Calculated properties

We ran transition-state theory on rev-vdW-DF2//r2SCAN+rVV10 on the reaction O-H* + HfCl4 → O-HfCl3* + HCl at a full inhibitor layer of 2,2,6,6-tetramethyl-3,5-heptanedione (enol) (bound by Hthd + OH* → C11H19O2* + H2O; 1.4 per nm²), less one molecule per cell, on amorphous SiO2 with 4.1×10¹⁴ OH/cm² (1.45 nm² cell, gas at 10 Pa) (remark: not checked against measurements; one patch of a glass that a learned potential made; the slab has a lower form; with estimated vibrations) and found that its Arrhenius activation energy of the reaction from the adsorbed state at 250 °C is 0.41 eV, its log10 of the rate constant from the adsorbed state in s⁻¹ at 250 °C is 9.2, its log10 k_r (reverse reaction, k_r in s⁻¹) at 250 °C is 12.5 and its log10 of the reactive uptake coefficient at 250 °C is 0.0.
When the reaction Ru(tmm)(CO)3 → Ru(tmm)(CO)2* + CO* (Ru(tmm)(CO)3 = tricarbonyl(trimethylenemethane)ruthenium) at a full inhibitor layer of HCOOH (bound by HCOOH → CHO2* + ½ H2; 5.6 per nm²), less one molecule per cell, on pristine (100) surface of TiN (1.78 nm² cell, gas at 10 Pa) is calculated with transition-state theory on r2SCAN+rVV10 (remark: not checked against measurements; from a constrained structure, not a true saddle; its electronic state is in doubt; the top may be a constrained point on the way into the layer; with estimated vibrations), the Arrhenius activation energy of the reaction from the adsorbed state at 250 °C is 1.47 eV, the log10 of the forward prefactor in s⁻¹ at 250 °C, with the adsorbed state as the initial state is 13.1, the log10 of the rate constant from the adsorbed state in s⁻¹ at 250 °C is -1.1, the log10 k_r (reverse reaction, k_r in s⁻¹) at 250 °C is 7.2 and the lg(r_f / s⁻¹) per site, reverse reaction excluded, T = 250 °C is -6.2.
When the reaction MoO2Cl* + H2 → MoHO2* + HCl on amorphous Ta2O5 with 4.7 OH per nm², carrying the product of O-H* + MoO2Cl2 → O-MoO2Cl* + HCl (1.27 nm² cell, gas at 10 Pa) is calculated with transition-state theory on rev-vdW-DF2//r2SCAN+rVV10 (remark: not checked against measurements; one patch of a glass that a learned potential made; the precursor's own reaction is doubtful; the reference surface relaxed to a lower form; the slab has a lower form), the Arrhenius activation energy of the reaction from the adsorbed state at 250 °C is 1.38 eV, the log10 of the rate constant from the adsorbed state in s⁻¹ at 250 °C is -3.2, the log10 k_r (reverse reaction, k_r in s⁻¹) at 250 °C is 9.7, the E_a for desorption of the gaseous product (Arrhenius, 250 °C) is 0.30 eV, the log10 of the desorption rate constant of the gaseous product in s⁻¹ at 250 °C is 12.2 and the log10 of the reactive uptake coefficient at 250 °C is -16.2.
We ran transition-state theory on optB88-vdW//r2SCAN+rVV10 on the reaction NH2* + OctSH → C8H17S* + NH3 (OctSH = 1-octanethiol) on a-Si3N4 slab terminated by NH2 (4.3 nm⁻²) and NH (4.3 nm⁻²) (2.33 nm² cell, gas at 10 Pa) (remark: r2SCAN+rVV10 missed its lab check on sticking probabilities; its edge-sharing tetrahedra may be unusually reactive; one patch of a glass that a learned potential made; the slab has a lower form) and found that its Arrhenius activation energy of the reaction from the adsorbed state at 250 °C is 1.14 eV, its log10 of the rate constant from the adsorbed state in s⁻¹ at 250 °C is 0.8, its log10 k_r (reverse reaction, k_r in s⁻¹) at 250 °C is 1.1 and its log10 of the reactive uptake coefficient at 250 °C is -7.5.
When the reaction O-H* + HfCp(OMe)3 → O-Hf(C5H5)(OMe)2* + MeOH (HfCp(OMe)3 = (cyclopentadienyl)trimethoxohafnium) on amorphous HfO2 with 6.7×10¹⁴ OH/cm² (1.19 nm² cell, gas at 10 Pa) is calculated with transition-state theory on optB88-vdW//r2SCAN+rVV10 (remark: r2SCAN+rVV10 missed its lab check on sticking probabilities; one patch of a glass that a learned potential made), the Arrhenius activation energy of the reaction from the adsorbed state at 250 °C is 0.72 eV, the log10 of the rate constant from the adsorbed state in s⁻¹ at 250 °C is 6.8 and the log10 of the reactive uptake coefficient at 250 °C is 0.0.
When the reaction [C5H6O2]H* + Hf(NEtMe)4 → [C5H6O2]Hf(NEtMe)3* + HNEtMe (Hf(NEtMe)4 = tetrakis(ethylmethylamido)hafnium) at a full inhibitor layer of acetylacetone (enol) (bound by Hacac → C5H7O2* + ½ H2; 2.5 per nm²), less one molecule per cell, on bare Ru(0001) (1.57 nm² cell, gas at 10 Pa) is calculated with transition-state theory on optB88-vdW//r2SCAN+rVV10 (remark: not checked against measurements; with estimated vibrations), the Arrhenius activation energy of the reaction from the adsorbed state at 250 °C is 0.05 eV, the log10 of the rate constant from the adsorbed state in s⁻¹ at 250 °C is 9.2, the log10 k_r (reverse reaction, k_r in s⁻¹) at 250 °C is 4.0, the log10 of the desorption rate constant of the gaseous product in s⁻¹ at 250 °C is 11.4 and the log10 of the reactive uptake coefficient at 250 °C is 0.0.
When the reaction O-H* + CoCp2 → O-Co(C5H5)* + CpH (CoCp2 = bis(cyclopentadienyl)cobalt) on Cu2O(100) with 5.6 bridging OH per nm² (a model of copper's native oxide) (1.43 nm² cell, gas at 10 Pa) is calculated with transition-state theory on optB88-vdW//r2SCAN+rVV10 (remark: r2SCAN+rVV10 missed its lab check on sticking probabilities; a spin crossing wasn't calculated), the Arrhenius activation energy of the reaction from the adsorbed state at 250 °C is 1.15 eV, the log10 of the rate constant from the adsorbed state in s⁻¹ at 250 °C is 0.5, the log10 k_r (reverse reaction, k_r in s⁻¹) at 250 °C is 8.1 and the log10 of the reactive uptake coefficient at 250 °C is -9.6.
We ran transition-state theory on HSE06-D3(BJ)//r2SCAN+rVV10 on the reaction O-H* + MoO2Cl2 → O-MoO2Cl* + HCl at a full inhibitor layer of acetic acid (bound by AcOH + OH* → C2H3O2* + H2O; 5.4 per nm²), less one molecule per cell, on amorphous Al2O3 with 7.2×10¹⁴ OH/cm² (1.11 nm² cell, gas at 10 Pa) (remark: not checked against measurements; one patch of a glass that a learned potential made; the reference layer relaxed to a lower form; the slab has a lower form; with estimated vibrations) and found that its Arrhenius activation energy of the reaction from the adsorbed state at 400 °C is 1.35 eV, its log10 of the rate constant from the adsorbed state in s⁻¹ at 400 °C is 3.1, its log10 k_r (reverse reaction, k_r in s⁻¹) at 400 °C is 8.8, its E_a for desorption of the gaseous product (Arrhenius, 400 °C) is 0.38 eV, its log10 of the desorption rate constant of the gaseous product in s⁻¹ at 400 °C is 12.8 and its log10 of the reactive uptake coefficient at 400 °C is -5.6.
When the reaction O-H* + HfCl4 → O-HfCl3* + HCl at a full inhibitor layer of trimethoxy(propyl)silane (bound by Si(nPr)(OMe)3 + H* → SiC5H13O2* + CH4O; 2.3 per nm²) on hydroxylated m-ZrO2(-111), bridging OH coverage 4.5 nm⁻² (1.33 nm² cell, gas at 10 Pa) is calculated with transition-state theory on r2SCAN+rVV10 (remark: not checked against measurements; other bonds change too; with estimated vibrations), the Arrhenius activation energy of the reaction from the adsorbed state at 250 °C is 0.97 eV, the log10 of the forward prefactor in s⁻¹ at 250 °C, with the adsorbed state as the initial state is 11.3, the log10 of the rate constant from the adsorbed state in s⁻¹ at 250 °C is 2.0, the log10 k_r (reverse reaction, k_r in s⁻¹) at 250 °C is 11.1 and the log10 of the reactive uptake coefficient at 250 °C is -11.5.
When the reaction Hf(NMe2)4 → C8H23HfN4* + H* (by C-H scission; Hf(NMe2)4 = tetrakis(dimethylamido)hafnium) at a full inhibitor layer of methoxytrimethylsilane (bound by SiMe3(OMe) → SiC4H11O* + ½ H2; 2.7 per nm²) on clean W(110) surface (1.48 nm² cell, gas at 10 Pa) is calculated with transition-state theory on rev-vdW-DF2//r2SCAN+rVV10 (remark: not checked against measurements; an unconfirmed saddle; with estimated vibrations), the Arrhenius activation energy of the reaction from the adsorbed state at 250 °C is 1.21 eV, the log10 of the rate constant from the adsorbed state in s⁻¹ at 250 °C is -3.2, the log10 k_r (reverse reaction, k_r in s⁻¹) at 250 °C is 8.6 and the log10 of the reactive uptake coefficient at 250 °C is -18.4.
We ran transition-state theory on optB88-vdW//r2SCAN+rVV10 on the reaction OctPO3H2 → C8H18O3P* + H* (by O-H scission; OctPO3H2 = octylphosphonic acid) on clean Cu(111) surface (1.48 nm² cell, gas at 10 Pa) (remark: r2SCAN+rVV10 missed its lab check on sticking probabilities; crowded by its periodic images) and found that its Arrhenius activation energy of the reaction from the adsorbed state at 250 °C is 0.61 eV, its log10 of the rate constant from the adsorbed state in s⁻¹ at 250 °C is 7.5, its log10 k_r (reverse reaction, k_r in s⁻¹) at 250 °C is 5.9 and its log10 of the reactive uptake coefficient at 250 °C is 0.0.
When the reaction MoO2Cl2 → MoOCl2* + O* at a full inhibitor layer of CF3COOH (bound by CF3COOH → C2OF3* + O* + ½ H2; 3.9 per nm²) on clean Mo(110) surface (1.54 nm² cell, gas at 10 Pa) is calculated with transition-state theory on r2SCAN+rVV10 (remark: not checked against measurements; its electronic state is in doubt; with estimated vibrations), the Arrhenius activation energy of the reaction from the adsorbed state at 400 °C is 0.42 eV, the log10 of the forward prefactor in s⁻¹ at 400 °C, with the adsorbed state as the initial state is 13.2, the log10 of the rate constant from the adsorbed state in s⁻¹ at 400 °C is 10.1, the log10 k_r (reverse reaction, k_r in s⁻¹) at 400 °C is 11.9 and the lg(r_f / s⁻¹) per site, reverse reaction excluded, T = 400 °C is 4.2.